{"formula": "MnTi2O4", "sg": "Pnnm", "xc": "DFT-r2SCAN", "bulk modulus [GPa]": 176}